Computed values

formula & space group & system & method & remark & substitution energy [eV] \\
\hline
B5 N3 P2 & Imm2 & Si atom occupying a B lattice site (Si_B) (next to 4 N), 1/35 substitution & HSE & doubtful: it includes the strain energy of another functional's geometry & 1.93 \\
Ir3 Zn1 & I4/mmm & Cd atom occupying a Zn lattice site (Cd_Zn), 1/8 substitution & SOGGA & doubtful: it includes the strain energy of another functional's geometry & 1.33 \\
pyrite-type palladium pernitride & - & As atom occupying a Pd lattice site (As_Pd), 1/16 substitution & AM05 & doubtful: it includes the strain energy of another functional's geometry & 1.18 \\
C1 N1 Zr6 & P-31c & B atom occupying a N lattice site (B_N), 1/4 substitution & r²SCAN+rVV10 & - & 3.71 \\
Cu2 O3 Sr1 & Cmmm & Ca atom occupying a Cu lattice site (Ca_Cu), 1/12 substitution & HSE & - & -3.76 \\
Cs4 Cu1 K1 O2 Se1 & P4/mmm & I atom occupying a Se lattice site (I_Se), 1/4 substitution & PBEsol+D3(BJ) & doubtful: it includes the strain energy of another functional's geometry & -0.17 \\
O3 Sr1 V1 & P2_1/m & Sb atom occupying a vanadium lattice site (Sb_V), 1/6 substitution & r²SCAN+D3(BJ) & doubtful: it includes the strain energy of another functional's geometry & 4.55 \\
Ge1 Pd2 & I4/mmm & Zn atom occupying a Ge lattice site (Zn_Ge), 1/8 substitution & r²SCAN-L & doubtful: it includes the strain energy of another functional's geometry & 0.07 \\
BaCuAs & P213 & K substituting for Ba, 1 in 16 & r²SCAN & - & 1.60 \\
Bi1 Mn1 O5 V1 & P1 & Cr atom occupying a Mn lattice site (Cr_Mn), 1/4 substitution & GGA-PBEsol & - & -0.07 \\
Al1 Ga1 In2 N4 & P-42m & Sn atom occupying a Ga lattice site (Sn_Ga), 1/4 substitution & GGA-PBEsol & doubtful & 1.61 \\
Mg1 Sc4 Zr1 & P4/mmm & Lu atom occupying a Sc lattice site (Lu_Sc) (next to 8 Sc and 4 Zr), 1/16 substitution & HSE & - & 0.11 \\
kesterite CZTS & - & Ag atom occupying a Sn lattice site (Ag_Sn), 1/4 substitution & r²SCAN & - & 1.80 \\
hexagonal CsAlF4 & P-62m & Sn substituting for Al, 1 in 6 & HSE & doubtful: two programs disagree under PBEsol & 6.75 \\
stannite-type Cu2ZnGeTe4 & - & Hf atom occupying a Zn lattice site (Hf_Zn), 1/4 substitution & LDA & doubtful: it includes the strain energy of another functional's geometry & 0.50 \\
Mo1 V6 W5 & C2/m & Ta atom occupying a W lattice site (Ta_W) (site 2 of 3), 1/10 substitution & MACE-MPA-0 (machine-learned potential) & - & 0.19 \\